Relaxed structures from a DFT study of the reaction O-SiH2(NMe2)* + NH3 → O-SiH2(NH2)* + HNMe2 (co-reactant's ligand exchange; following O-H* + SiH2(NMe2)2 → O-SiH2(NMe2)* + HNMe2; the grafted Si is bonded to one O of the surface) on α-cristobalite SiO2(101) with 4.9 single silanols per nm²

They can include metastable forms, forms that only their symmetry keeps from distorting, and reference structures, such as a clean host or a free molecule. Many lattices were held, and may come from another functional. Learned potentials proposed many of the starting structures, and made any amorphous part.

A slab (2 C, 26 H, 2 N, 64 O and 33 Si atoms), relaxed in r2SCAN+rVV10 with the first 40 atoms held:
127
Lattice="12.8567 0 0 -2.0524 12.6918 0 0 0 25" pbc="T T F"
H 7.08 2.814 6
H 3.353 5.987 6
H -0.375 9.16 6
H 8.755 12.333 6
H 1.73 0.184 6.474
H 10.859 3.357 6.474
H 7.132 6.53 6.474
H 3.405 9.703 6.474
O 5.86 1.102 7.332
O 2.133 4.275 7.332
O 11.262 7.448 7.332
O 7.535 10.621 7.332
Si 6.589 2.542 7.355
Si 2.862 5.715 7.355
Si -0.866 8.888 7.355
Si 8.264 12.061 7.355
Si 2.254 0.294 7.843
O 9.266 0.518 7.774
Si 11.383 3.467 7.843
O 5.539 3.691 7.774
Si 7.656 6.64 7.843
O 1.812 6.864 7.774
Si 3.929 9.813 7.843
O 10.942 10.037 7.774
O 0 2.816 7.898
O 9.129 5.989 7.898
O 5.402 9.162 7.898
O 1.675 12.335 7.898
Si 5.232 0.017 8.345
O 2.383 1.84 8.29
Si 1.505 3.19 8.345
O 11.512 5.013 8.29
Si 10.634 6.363 8.345
O 7.785 8.186 8.29
Si 6.907 9.536 8.345
O 4.058 11.358 8.29
O 7.806 2.577 8.414
O 4.078 5.75 8.414
O 0.351 8.923 8.414
O 9.48 12.096 8.414
Si 9.107 1.72 8.849
Si 5.375 4.887 8.848
O 10.407 2.678 8.865
O 6.678 5.844 8.869
Si 1.653 8.069 8.861
O 2.958 9.02 8.865
Si 10.777 11.239 8.85
O -0.773 12.19 8.866
O 5.298 0.662 9.821
O 1.548 3.837 9.822
O 10.637 6.998 9.831
O 6.904 10.168 9.827
O 8.933 1.14 10.347
O 5.16 4.25 10.319
O 10.541 10.68 10.345
O 1.476 7.539 10.381
O 0.078 2.182 11.219
O 1.806 11.661 11.196
Si 4.622 0.393 11.254
Si 0.881 3.589 11.263
O 9.161 5.407 11.306
Si 9.989 6.802 11.296
Si 6.287 9.973 11.302
O 5.487 8.569 11.368
O 3.581 1.593 11.56
O -0.118 4.808 11.604
O 9.012 8.034 11.648
O 5.28 11.197 11.622
Si 5.651 4.471 11.841
Si 9.423 1.391 11.87
Si 1.958 7.736 11.921
Si 11.088 10.888 11.855
O -0.297 10.25 11.98
O 10.884 0.763 12.136
O 7.123 3.852 12.084
O 9.553 2.966 12.201
O 5.771 6.04 12.163
O 3.427 7.116 12.156
O -1.63 12.457 12.233
Si 1.214 10.677 12.35
O 5.756 0.436 12.412
Si 12.435 1.134 12.358
O 2.038 3.568 12.398
Si 8.649 4.294 12.365
O 11.173 6.776 12.399
Si 4.995 7.438 12.42
O 2.056 9.292 12.363
O 7.491 10.043 12.37
Si 3.355 2.687 12.731
O 8.355 0.661 12.839
O 4.617 3.705 12.839
Si -0.357 5.923 12.757
Si 8.787 9.171 12.792
Si 5.064 12.319 12.764
O 0.904 6.933 12.858
O 10.088 10.128 12.869
O -0.191 1.825 13.821
O 1.294 11.486 13.751
O 8.742 4.874 13.887
O 5.358 7.921 13.92
H 3.224 0.946 14.106
O 3.059 1.904 14.132
H 0.718 1.788 14.153
H -0.437 4.252 14.241
O -0.665 5.188 14.176
H 9.608 5.177 14.188
O 4.898 11.59 14.192
O 8.524 8.518 14.251
H 7.584 8.359 14.418
H 5.592 7.139 14.532
H 1.945 11.204 14.475
H 7.033 5.515 14.945
H 3.589 9.003 14.939
H 5.49 5.005 15.104
N 6.12 5.773 15.321
H 1.864 8.948 15.357
C 2.847 9.307 15.681
Si 4.366 11.583 15.725
N 2.825 10.772 15.813
H 6.178 0.268 16.212
H 6.208 5.809 16.331
H 5.382 10.88 16.542
H 3.092 8.824 16.637
H 0.874 10.866 16.586
C 1.881 11.205 16.849
H 1.866 12.295 16.917
H 2.132 10.793 17.836

A slab (2 C, 26 H, 2 N, 64 O and 33 Si atoms), relaxed in r2SCAN+rVV10 with the first 40 atoms held:
127
Lattice="12.8567 0 0 -2.0524 12.6918 0 0 0 25" pbc="T T F"
H 7.08 2.814 6
H 3.353 5.987 6
H -0.375 9.16 6
H 8.755 12.333 6
H 1.73 0.184 6.474
H 10.859 3.357 6.474
H 7.132 6.53 6.474
H 3.405 9.703 6.474
O 5.86 1.102 7.332
O 2.133 4.275 7.332
O 11.262 7.448 7.332
O 7.535 10.621 7.332
Si 6.589 2.542 7.355
Si 2.862 5.715 7.355
Si -0.866 8.888 7.355
Si 8.264 12.061 7.355
Si 2.254 0.294 7.843
O 9.266 0.518 7.774
Si 11.383 3.467 7.843
O 5.539 3.691 7.774
Si 7.656 6.64 7.843
O 1.812 6.864 7.774
Si 3.929 9.813 7.843
O 10.942 10.037 7.774
O 0 2.816 7.898
O 9.129 5.989 7.898
O 5.402 9.162 7.898
O 1.675 12.335 7.898
Si 5.232 0.017 8.345
O 2.383 1.84 8.29
Si 1.505 3.19 8.345
O 11.512 5.013 8.29
Si 10.634 6.363 8.345
O 7.785 8.186 8.29
Si 6.907 9.536 8.345
O 4.058 11.358 8.29
O 7.806 2.577 8.414
O 4.078 5.75 8.414
O 0.351 8.923 8.414
O 9.48 12.096 8.414
Si 10.777 11.239 8.849
Si 9.108 1.721 8.851
O 10.409 2.676 8.865
Si 5.378 4.892 8.853
O 6.68 5.849 8.865
Si 1.649 8.066 8.859
O 2.956 9.018 8.866
O -0.772 12.189 8.868
O 5.268 0.645 9.826
O 1.541 3.822 9.829
O 10.689 7.008 9.816
O 6.899 10.155 9.845
O 5.197 4.305 10.347
O 10.529 10.675 10.34
O 8.932 1.153 10.355
O 1.433 7.518 10.363
O 0.1 2.125 11.224
O 9.192 5.342 11.191
Si 9.997 6.749 11.24
Si 4.603 0.406 11.271
Si 0.877 3.549 11.269
O 5.47 8.526 11.335
Si 6.285 9.922 11.321
O 1.785 11.671 11.282
O 8.982 7.961 11.55
O 3.572 1.612 11.571
O -0.152 4.747 11.607
O 5.296 11.145 11.711
Si 9.427 1.385 11.879
Si 5.666 4.523 11.882
Si 1.921 7.687 11.902
Si 11.068 10.84 11.856
O -0.317 10.201 11.97
O 10.886 0.746 12.137
O 7.145 3.915 12.141
O 3.388 7.044 12.077
O 9.552 2.954 12.248
Si 8.691 4.316 12.346
O 5.768 6.082 12.265
O 2.032 9.241 12.346
O -1.646 12.399 12.277
O 5.777 0.459 12.385
Si 12.441 1.095 12.371
O 2.019 3.541 12.415
O 11.143 6.739 12.38
Si 4.914 7.452 12.423
O 7.468 9.907 12.428
Si 1.193 10.619 12.375
Si -0.393 5.878 12.743
O 8.368 0.643 12.847
Si 3.363 2.702 12.761
O 4.633 3.714 12.832
O 0.874 6.876 12.838
Si 8.796 9.035 12.751
O 10.047 10.059 12.837
Si 5.054 12.323 12.79
O -0.189 1.787 13.833
O 8.91 5.03 13.802
O 5.002 8.013 13.926
O 1.31 11.264 13.86
H 1.084 12.197 13.972
H 9.825 5.027 14.127
H 8.625 7.277 14.117
H 0.709 1.735 14.189
O 3.131 1.939 14.167
O -0.762 5.153 14.158
O 8.618 8.243 14.156
H -0.401 4.27 14.301
H 5.668 8.642 14.273
O 4.809 11.771 14.278
H 3.971 1.881 14.748
H 5.99 2.574 14.911
H 7.391 11.452 14.915
H 5.936 0.979 15.258
N 5.468 1.866 15.421
H 3.577 9.887 15.548
H 8.268 10.072 15.599
Si 4.709 10.824 15.6
N 6.176 9.919 15.713
C 7.402 10.725 15.731
H 5.555 2.078 16.409
H 7.063 8.187 16.493
H 5.301 8.259 16.672
C 6.22 8.849 16.713
H 7.522 11.267 16.682
H 4.545 11.779 16.735
H 6.349 9.236 17.735

A slab (2 C, 26 H, 2 N, 64 O and 33 Si atoms), relaxed in r2SCAN+rVV10 with the first 40 atoms held:
127
Lattice="12.8567 0 0 -2.0524 12.6918 0 0 0 25" pbc="T T F"
H 7.08 2.814 6
H 3.353 5.987 6
H -0.375 9.16 6
H 8.755 12.333 6
H 1.73 0.184 6.474
H 10.859 3.357 6.474
H 7.132 6.53 6.474
H 3.405 9.703 6.474
O 5.86 1.102 7.332
O 2.133 4.275 7.332
O 11.262 7.448 7.332
O 7.535 10.621 7.332
Si 6.589 2.542 7.355
Si 2.862 5.715 7.355
Si -0.866 8.888 7.355
Si 8.264 12.061 7.355
Si 2.254 0.294 7.843
O 9.266 0.518 7.774
Si 11.383 3.467 7.843
O 5.539 3.691 7.774
Si 7.656 6.64 7.843
O 1.812 6.864 7.774
Si 3.929 9.813 7.843
O 10.942 10.037 7.774
O 0 2.816 7.898
O 9.129 5.989 7.898
O 5.402 9.162 7.898
O 1.675 12.335 7.898
Si 5.232 0.017 8.345
O 2.383 1.84 8.29
Si 1.505 3.19 8.345
O 11.512 5.013 8.29
Si 10.634 6.363 8.345
O 7.785 8.186 8.29
Si 6.907 9.536 8.345
O 4.058 11.358 8.29
O 7.806 2.577 8.414
O 4.078 5.75 8.414
O 0.351 8.923 8.414
O 9.48 12.096 8.414
Si 9.107 1.72 8.849
Si 10.774 11.239 8.85
O 10.408 2.677 8.865
Si 5.379 4.891 8.85
O 6.679 5.85 8.865
Si 1.652 8.068 8.861
O 2.956 9.02 8.865
O -0.773 12.187 8.868
O 5.276 0.637 9.831
O 1.534 3.816 9.833
O 10.662 7.007 9.822
O 6.906 10.177 9.827
O 8.928 1.143 10.346
O 5.2 4.284 10.336
O 10.512 10.675 10.339
O 1.466 7.533 10.377
O 0.063 2.141 11.23
O 9.164 5.36 11.217
Si 4.592 0.412 11.27
Si 0.86 3.553 11.271
Si 9.975 6.763 11.254
O 5.447 8.548 11.278
Si 6.248 9.956 11.282
O 1.735 11.696 11.262
O 3.579 1.639 11.551
O -0.151 4.771 11.602
O 8.966 7.976 11.586
O 5.253 11.18 11.631
Si 9.401 1.382 11.876
Si 5.659 4.522 11.87
Si 1.915 7.731 11.927
Si 11.035 10.849 11.859
O -0.352 10.206 11.981
O 10.858 0.743 12.148
O 9.538 2.954 12.225
O 7.13 3.915 12.163
O 5.766 6.095 12.195
O 3.388 7.124 12.176
O -1.673 12.409 12.271
O 5.733 0.427 12.42
Si 12.41 1.103 12.375
O 1.997 3.533 12.423
Si 8.68 4.314 12.362
O 11.129 6.751 12.388
Si 4.946 7.474 12.393
O 1.999 9.287 12.364
O 7.427 9.966 12.39
Si 1.15 10.66 12.371
Si -0.399 5.896 12.742
Si 8.732 9.085 12.745
O 8.32 0.66 12.83
Si 3.356 2.711 12.755
O 4.607 3.747 12.825
O 0.86 6.905 12.841
O 10.013 10.07 12.844
Si 5.036 12.3 12.783
O -0.212 1.791 13.838
O 8.92 4.99 13.829
O 1.246 11.342 13.843
O 5.204 8.065 13.881
H 1.069 12.291 13.921
H 9.838 4.972 14.14
H 0.685 1.728 14.194
O 3.152 1.926 14.152
O -0.759 5.166 14.156
H 6.126 8.166 14.158
O 8.379 8.345 14.153
O 4.897 11.648 14.234
H -0.388 4.288 14.301
H 8.725 7.453 14.283
H 6.126 2.082 14.592
H 4.02 1.866 14.711
H 3.321 9.817 15.066
N 5.498 1.817 15.345
Si 4.4 10.717 15.493
H 5.77 0.882 15.658
H 5.622 10.04 15.98
H 5.661 2.465 16.108
H 1.777 11.271 16.331
N 3.787 11.693 16.763
C 2.375 11.749 17.108
H 4.086 0.098 17.208
H 5.7 12.178 17.485
C 4.652 12.252 17.786
H 6.481 0.623 17.961
H 2.177 11.243 18.063
H 4.533 11.731 18.746

A slab (2 C, 26 H, 2 N, 64 O and 33 Si atoms), relaxed in r2SCAN+rVV10 with the first 40 atoms held:
127
Lattice="12.8567 0 0 -2.0524 12.6918 0 0 0 25" pbc="T T F"
H 7.08 2.814 6
H 3.353 5.987 6
H -0.375 9.16 6
H 8.755 12.333 6
H 1.73 0.184 6.474
H 10.859 3.357 6.474
H 7.132 6.53 6.474
H 3.405 9.703 6.474
O 5.86 1.102 7.332
O 2.133 4.275 7.332
O 11.262 7.448 7.332
O 7.535 10.621 7.332
Si 6.589 2.542 7.355
Si 2.862 5.715 7.355
Si -0.866 8.888 7.355
Si 8.264 12.061 7.355
Si 2.254 0.294 7.843
O 9.266 0.518 7.774
Si 11.383 3.467 7.843
O 5.539 3.691 7.774
Si 7.656 6.64 7.843
O 1.812 6.864 7.774
Si 3.929 9.813 7.843
O 10.942 10.037 7.774
O 0 2.816 7.898
O 9.129 5.989 7.898
O 5.402 9.162 7.898
O 1.675 12.335 7.898
Si 5.232 0.017 8.345
O 2.383 1.84 8.29
Si 1.505 3.19 8.345
O 11.512 5.013 8.29
Si 10.634 6.363 8.345
O 7.785 8.186 8.29
Si 6.907 9.536 8.345
O 4.058 11.358 8.29
O 7.806 2.577 8.414
O 4.078 5.75 8.414
O 0.351 8.923 8.414
O 9.48 12.096 8.414
Si 9.108 1.723 8.849
Si 10.777 11.24 8.845
O 10.41 2.676 8.866
Si 5.376 4.891 8.86
O 6.681 5.845 8.866
Si 1.645 8.067 8.858
O 2.958 9.012 8.867
O -0.772 12.189 8.869
O 5.302 0.65 9.824
O 1.549 3.832 9.823
O 10.7 7.002 9.818
O 6.9 10.108 9.868
O 10.522 10.675 10.333
O 8.937 1.157 10.354
O 5.182 4.311 10.359
O 1.385 7.544 10.364
O 0.118 2.12 11.201
O 9.197 5.328 11.18
Si 10.012 6.728 11.24
O 1.863 11.573 11.172
Si 4.632 0.33 11.25
Si 0.895 3.542 11.261
O 5.522 8.46 11.415
Si 6.317 9.861 11.36
O 3.562 1.498 11.573
O -0.134 4.73 11.62
O 9.006 7.945 11.559
O 5.333 11.089 11.75
Si 11.092 10.851 11.835
Si 9.436 1.388 11.876
Si 5.647 4.479 11.905
Si 1.91 7.678 11.892
O -0.293 10.211 11.917
O 3.369 7.014 11.975
O 10.897 0.755 12.131
O 7.145 3.899 12.114
O 9.554 2.953 12.261
Si 8.682 4.311 12.339
Si 1.215 10.618 12.324
O -1.634 12.407 12.258
O 5.777 0.372 12.397
Si 12.454 1.1 12.354
O 2.058 3.523 12.387
O 5.715 6.02 12.359
O 11.152 6.71 12.385
O 2.031 9.22 12.392
Si 4.864 7.4 12.47
O 7.512 9.877 12.463
Si 3.359 2.618 12.729
O 8.378 0.634 12.836
O 4.64 3.598 12.828
Si -0.38 5.859 12.756
O 0.879 6.865 12.849
Si 8.86 9.027 12.754
O 10.097 10.061 12.832
Si 5.089 12.29 12.794
O 1.222 11.474 13.699
O -0.166 1.803 13.811
O 8.897 5.047 13.786
O 4.781 7.955 13.96
H 3.132 0.863 14.053
H 0.75 1.78 14.128
O 3.023 1.828 14.121
H 9.806 5.019 14.124
H 8.694 7.273 14.121
O -0.735 5.13 14.172
O 8.776 8.237 14.175
H -0.427 4.221 14.277
O 4.907 11.702 14.298
H 5.474 8.423 14.538
H 1.872 11.33 14.463
H 3.524 9.39 15.243
H 6.44 10.229 15.21
H 7.378 8.909 15.454
N 6.432 9.273 15.551
H 5.831 0.885 15.664
Si 4.168 12.152 15.682
H 1.861 9.308 15.825
N 2.701 11.237 15.873
C 2.835 9.778 15.996
H 6.189 9.297 16.535
H 0.733 11.33 16.603
H 3.674 0.17 16.679
C 1.71 11.78 16.809
H 5.124 11.861 16.781
H 3.185 9.484 16.996
H 1.97 11.57 17.855

A slab (19 H, 1 N, 64 O and 33 Si atoms), relaxed in r2SCAN+rVV10 with the first 40 atoms held:
117
Lattice="12.8567 0 0 -2.0524 12.6918 0 0 0 25" pbc="T T F"
H 7.08 2.814 6
H 3.353 5.987 6
H -0.375 9.16 6
H 8.755 12.333 6
H 1.73 0.184 6.474
H 10.859 3.357 6.474
H 7.132 6.53 6.474
H 3.405 9.703 6.474
O 5.86 1.102 7.332
O 2.133 4.275 7.332
O 11.262 7.448 7.332
O 7.535 10.621 7.332
Si 6.589 2.542 7.355
Si 2.862 5.715 7.355
Si -0.866 8.888 7.355
Si 8.264 12.061 7.355
Si 2.254 0.294 7.843
O 9.266 0.518 7.774
Si 11.383 3.467 7.843
O 5.539 3.691 7.774
Si 7.656 6.64 7.843
O 1.812 6.864 7.774
Si 3.929 9.813 7.843
O 10.942 10.037 7.774
O 0 2.816 7.898
O 9.129 5.989 7.898
O 5.402 9.162 7.898
O 1.675 12.335 7.898
Si 5.232 0.017 8.345
O 2.383 1.84 8.29
Si 1.505 3.19 8.345
O 11.512 5.013 8.29
Si 10.634 6.363 8.345
O 7.785 8.186 8.29
Si 6.907 9.536 8.345
O 4.058 11.358 8.29
O 7.806 2.577 8.414
O 4.078 5.75 8.414
O 0.351 8.923 8.414
O 9.48 12.096 8.414
Si 9.108 1.722 8.849
O 10.409 2.678 8.864
Si 5.378 4.891 8.854
O 6.679 5.849 8.866
Si 1.65 8.067 8.854
O 2.956 9.018 8.868
Si 10.777 11.238 8.853
O -0.773 12.19 8.867
O 5.27 0.636 9.833
O 1.541 3.834 9.822
O 10.669 7.012 9.819
O 6.902 10.164 9.834
O 8.934 1.153 10.349
O 10.544 10.672 10.347
O 5.186 4.309 10.351
O 1.441 7.503 10.356
O 0.112 2.136 11.22
O 9.173 5.358 11.201
O 1.754 11.663 11.249
Si 4.601 0.382 11.276
Si 0.876 3.565 11.262
Si 9.981 6.761 11.25
O 5.463 8.529 11.307
Si 6.259 9.943 11.296
O 3.578 1.596 11.585
O -0.159 4.759 11.597
O 8.973 7.973 11.586
O 5.263 11.164 11.65
Si 9.42 1.394 11.875
Si 5.658 4.512 11.888
Si 1.909 7.691 11.894
Si 11.057 10.852 11.874
O -0.329 10.219 12.031
O 10.882 0.769 12.136
O 7.138 3.916 12.133
O 3.38 7.069 12.119
O 9.546 2.964 12.237
O 5.762 6.08 12.263
O 2.029 9.244 12.325
O -1.666 12.413 12.279
O 5.749 0.413 12.416
Si 12.436 1.116 12.371
O 2.034 3.587 12.393
Si 8.681 4.321 12.353
O 11.134 6.746 12.386
Si 4.92 7.451 12.393
O 7.439 9.958 12.401
Si 1.194 10.633 12.379
Si 3.35 2.707 12.742
Si -0.402 5.881 12.741
O 8.352 0.649 12.824
O 4.616 3.712 12.836
O 0.863 6.886 12.837
Si 8.748 9.078 12.752
O 10.026 10.066 12.845
Si 5.059 12.309 12.781
O -0.183 1.826 13.823
O 8.909 5.027 13.808
O 1.357 11.345 13.824
O 5.063 8.072 13.895
O 3.008 1.955 14.148
H 9.815 4.98 14.148
H 3.312 1.041 14.234
H 0.726 1.783 14.157
O -0.75 5.149 14.156
H 5.965 8.191 14.226
O 8.407 8.33 14.158
O 4.922 11.649 14.231
H -0.425 4.246 14.272
H 8.703 7.416 14.254
H 1.975 10.879 14.458
H 3.295 9.119 14.969
N 3.138 9.997 15.459
Si 4.583 10.941 15.646
H 5.765 10.137 16.03
H 2.631 9.805 16.315
H 4.28 11.958 16.674

A slab (19 H, 1 N, 64 O and 33 Si atoms), relaxed in r2SCAN+rVV10 with the first 40 atoms held:
117
Lattice="12.8567 0 0 -2.0524 12.6918 0 0 0 25" pbc="T T F"
H 7.08 2.814 6
H 3.353 5.987 6
H -0.375 9.16 6
H 8.755 12.333 6
H 1.73 0.184 6.474
H 10.859 3.357 6.474
H 7.132 6.53 6.474
H 3.405 9.703 6.474
O 5.86 1.102 7.332
O 2.133 4.275 7.332
O 11.262 7.448 7.332
O 7.535 10.621 7.332
Si 6.589 2.542 7.355
Si 2.862 5.715 7.355
Si -0.866 8.888 7.355
Si 8.264 12.061 7.355
Si 2.254 0.294 7.843
O 9.266 0.518 7.774
Si 11.383 3.467 7.843
O 5.539 3.691 7.774
Si 7.656 6.64 7.843
O 1.812 6.864 7.774
Si 3.929 9.813 7.843
O 10.942 10.037 7.774
O 0 2.816 7.898
O 9.129 5.989 7.898
O 5.402 9.162 7.898
O 1.675 12.335 7.898
Si 5.232 0.017 8.345
O 2.383 1.84 8.29
Si 1.505 3.19 8.345
O 11.512 5.013 8.29
Si 10.634 6.363 8.345
O 7.785 8.186 8.29
Si 6.907 9.536 8.345
O 4.058 11.358 8.29
O 7.806 2.577 8.414
O 4.078 5.75 8.414
O 0.351 8.923 8.414
O 9.48 12.096 8.414
Si 9.108 1.723 8.85
O 10.41 2.677 8.865
Si 5.377 4.893 8.858
O 6.68 5.848 8.865
Si 1.644 8.063 8.85
O 2.955 9.013 8.869
Si 10.782 11.239 8.85
O -0.772 12.194 8.866
O 5.276 0.639 9.835
O 1.545 3.841 9.817
O 10.669 7.018 9.816
O 6.914 10.122 9.855
O 1.368 7.487 10.331
O 10.585 10.672 10.349
O 8.936 1.158 10.354
O 5.19 4.322 10.359
O 0.111 2.14 11.201
O 9.192 5.355 11.204
O 1.807 11.62 11.233
Si 4.618 0.359 11.278
Si 0.88 3.566 11.254
Si 9.999 6.759 11.253
Si 6.29 9.907 11.329
O 5.489 8.509 11.396
O 3.578 1.549 11.616
O -0.16 4.749 11.6
O 8.99 7.97 11.601
O 5.306 11.148 11.656
Si 1.918 7.629 11.846
Si 9.431 1.398 11.878
Si 5.66 4.518 11.901
O 3.379 6.963 11.917
Si -1.758 10.875 11.872
O 10.894 0.768 12.133
O 7.146 3.92 12.126
O -0.292 10.24 12.074
O 9.549 2.964 12.252
O 5.751 6.069 12.327
O 2.07 9.186 12.268
O -1.633 12.437 12.266
O 5.762 0.376 12.426
Si 12.447 1.127 12.361
O 2.042 3.572 12.379
Si 8.685 4.325 12.356
O 11.159 6.753 12.379
Si 4.85 7.417 12.424
O 7.473 9.938 12.444
Si 1.258 10.575 12.352
Si 3.353 2.695 12.743
Si -0.39 5.874 12.744
O 8.369 0.642 12.832
O 4.632 3.677 12.831
O 0.892 6.854 12.833
Si 8.813 9.082 12.764
O 10.059 10.105 12.838
Si 5.084 12.292 12.779
O -0.174 1.839 13.811
O 8.903 5.041 13.808
O 1.449 11.262 13.823
O 4.709 7.965 13.919
H 0.736 1.804 14.143
H 9.812 5.021 14.144
O 2.984 1.982 14.164
O -0.759 5.146 14.155
H 8.619 7.393 14.217
O 8.639 8.36 14.212
O 4.908 11.617 14.239
H 3.341 1.097 14.31
H -0.431 4.247 14.283
H 2.285 11.072 14.263
H 5.304 8.586 14.407
H 7.143 9.265 15.275
Si 5.837 11.253 15.548
H 7.058 12.082 15.481
N 6.221 9.573 15.578
H 5.957 9.066 16.413
H 5.013 11.537 16.741

A slab (19 H, 1 N, 64 O and 33 Si atoms), relaxed in r2SCAN+rVV10 with the first 40 atoms held:
117
Lattice="12.8567 0 0 -2.0524 12.6918 0 0 0 25" pbc="T T F"
H 7.08 2.814 6
H 3.353 5.987 6
H -0.375 9.16 6
H 8.755 12.333 6
H 1.73 0.184 6.474
H 10.859 3.357 6.474
H 7.132 6.53 6.474
H 3.405 9.703 6.474
O 5.86 1.102 7.332
O 2.133 4.275 7.332
O 11.262 7.448 7.332
O 7.535 10.621 7.332
Si 6.589 2.542 7.355
Si 2.862 5.715 7.355
Si -0.866 8.888 7.355
Si 8.264 12.061 7.355
Si 2.254 0.294 7.843
O 9.266 0.518 7.774
Si 11.383 3.467 7.843
O 5.539 3.691 7.774
Si 7.656 6.64 7.843
O 1.812 6.864 7.774
Si 3.929 9.813 7.843
O 10.942 10.037 7.774
O 0 2.816 7.898
O 9.129 5.989 7.898
O 5.402 9.162 7.898
O 1.675 12.335 7.898
Si 5.232 0.017 8.345
O 2.383 1.84 8.29
Si 1.505 3.19 8.345
O 11.512 5.013 8.29
Si 10.634 6.363 8.345
O 7.785 8.186 8.29
Si 6.907 9.536 8.345
O 4.058 11.358 8.29
O 7.806 2.577 8.414
O 4.078 5.75 8.414
O 0.351 8.923 8.414
O 9.48 12.096 8.414
Si 9.109 1.723 8.85
Si 10.779 11.239 8.847
O 10.41 2.678 8.864
Si 5.378 4.893 8.858
O 6.681 5.848 8.865
Si 1.644 8.064 8.85
O 2.955 9.014 8.87
O -0.772 12.191 8.867
O 5.276 0.626 9.841
O 1.549 3.84 9.819
O 10.677 7.02 9.815
O 6.917 10.122 9.855
O 1.371 7.492 10.334
O 10.554 10.67 10.34
O 8.946 1.157 10.353
O 5.194 4.323 10.361
O 0.143 2.117 11.205
O 9.205 5.347 11.193
Si 10.008 6.751 11.25
Si 4.637 0.362 11.296
Si 0.893 3.553 11.257
Si 6.299 9.91 11.333
O 1.806 11.633 11.272
O 5.492 8.515 11.401
O 3.603 1.559 11.628
O -0.16 4.724 11.607
O 8.994 7.956 11.601
O 5.322 11.154 11.663
Si 1.921 7.622 11.85
Si 9.449 1.396 11.875
Si 5.673 4.524 11.899
O 3.386 6.966 11.916
Si 11.099 10.851 11.852
O -0.293 10.195 11.99
O 10.913 0.765 12.126
O 7.157 3.922 12.121
O 9.567 2.963 12.248
Si 8.699 4.321 12.349
O 5.764 6.076 12.322
O 2.058 9.174 12.3
Si 1.237 10.562 12.346
O -1.618 12.408 12.264
O 5.788 0.383 12.435
Si 12.47 1.103 12.36
O 2.056 3.574 12.381
O 11.168 6.741 12.376
Si 4.857 7.419 12.427
O 7.487 9.932 12.443
Si 3.371 2.706 12.75
Si -0.386 5.857 12.744
O 8.392 0.646 12.834
O 4.647 3.692 12.839
O 0.901 6.832 12.832
Si 8.821 9.069 12.763
O 10.077 10.081 12.838
Si 5.107 12.294 12.792
O -0.149 1.809 13.813
O 8.916 5.042 13.799
O 1.386 11.265 13.813
O 4.713 7.958 13.924
H 0.764 1.78 14.139
H 9.825 5.021 14.137
O 3.002 1.999 14.174
O -0.758 5.139 14.159
H 8.617 7.377 14.208
O 8.648 8.343 14.211
H -0.425 4.243 14.296
O 4.968 11.623 14.252
H 3.413 1.144 14.35
H 5.307 8.58 14.416
H 1.761 10.724 14.512
H 7.155 9.23 15.27
H 7.132 12.041 15.489
N 6.238 9.55 15.578
Si 5.89 11.241 15.553
H 5.981 9.055 16.423
H 5.083 11.538 16.755

A slab (19 H, 1 N, 64 O and 33 Si atoms), relaxed in r2SCAN+rVV10 with the first 40 atoms held:
117
Lattice="12.8567 0 0 -2.0524 12.6918 0 0 0 25" pbc="T T F"
H 7.08 2.814 6
H 3.353 5.987 6
H -0.375 9.16 6
H 8.755 12.333 6
H 1.73 0.184 6.474
H 10.859 3.357 6.474
H 7.132 6.53 6.474
H 3.405 9.703 6.474
O 5.86 1.102 7.332
O 2.133 4.275 7.332
O 11.262 7.448 7.332
O 7.535 10.621 7.332
Si 6.589 2.542 7.355
Si 2.862 5.715 7.355
Si -0.866 8.888 7.355
Si 8.264 12.061 7.355
Si 2.254 0.294 7.843
O 9.266 0.518 7.774
Si 11.383 3.467 7.843
O 5.539 3.691 7.774
Si 7.656 6.64 7.843
O 1.812 6.864 7.774
Si 3.929 9.813 7.843
O 10.942 10.037 7.774
O 0 2.816 7.898
O 9.129 5.989 7.898
O 5.402 9.162 7.898
O 1.675 12.335 7.898
Si 5.232 0.017 8.345
O 2.383 1.84 8.29
Si 1.505 3.19 8.345
O 11.512 5.013 8.29
Si 10.634 6.363 8.345
O 7.785 8.186 8.29
Si 6.907 9.536 8.345
O 4.058 11.358 8.29
O 7.806 2.577 8.414
O 4.078 5.75 8.414
O 0.351 8.923 8.414
O 9.48 12.096 8.414
Si 10.782 11.239 8.85
Si 9.108 1.723 8.85
O 10.41 2.677 8.865
Si 5.377 4.893 8.858
O 6.681 5.848 8.865
Si 1.644 8.063 8.85
O 2.954 9.013 8.869
O -0.772 12.194 8.866
O 5.275 0.641 9.834
O 1.545 3.841 9.817
O 10.668 7.016 9.817
O 6.914 10.122 9.855
O 1.368 7.488 10.331
O 10.586 10.673 10.35
O 8.936 1.159 10.355
O 5.19 4.323 10.36
O 0.11 2.139 11.2
O 9.192 5.353 11.205
O 1.81 11.62 11.232
Si 4.617 0.361 11.276
Si 0.879 3.565 11.253
Si 9.999 6.757 11.254
Si 6.29 9.906 11.329
O 5.491 8.507 11.397
O 3.576 1.548 11.615
O -0.161 4.748 11.599
O 8.991 7.968 11.603
O 5.304 11.147 11.657
Si 1.918 7.629 11.846
Si 9.429 1.396 11.879
Si 5.659 4.517 11.902
O 3.379 6.964 11.918
Si -1.758 10.876 11.872
O 10.893 0.769 12.135
O 7.144 3.919 12.128
O -0.291 10.242 12.076
O 9.547 2.961 12.255
O 5.749 6.069 12.33
O 2.069 9.186 12.269
O -1.635 12.437 12.268
O 5.764 0.381 12.421
Si 12.447 1.127 12.361
O 2.041 3.571 12.379
Si 8.684 4.324 12.357
O 11.158 6.75 12.381
Si 4.85 7.417 12.426
O 7.474 9.939 12.442
Si 1.259 10.577 12.352
Si 3.351 2.694 12.742
Si -0.39 5.871 12.745
O 8.37 0.636 12.835
O 4.631 3.675 12.831
O 0.892 6.853 12.833
Si 8.813 9.082 12.764
O 10.06 10.103 12.837
Si 5.082 12.291 12.778
O -0.174 1.841 13.811
O 8.902 5.04 13.809
O 1.45 11.265 13.823
O 4.707 7.967 13.92
H 0.738 1.807 14.141
H 9.811 5.019 14.145
O 2.982 1.978 14.162
O -0.755 5.141 14.156
H 8.617 7.397 14.222
O 8.636 8.363 14.213
O 4.893 11.615 14.236
H 3.334 1.091 14.305
H -0.432 4.239 14.276
H 2.292 11.086 14.257
H 5.302 8.587 14.409
H 7.141 9.308 15.265
N 6.215 9.587 15.583
Si 5.771 11.252 15.578
H 6.954 12.139 15.595
H 5.981 9.066 16.418
H 4.881 11.465 16.738
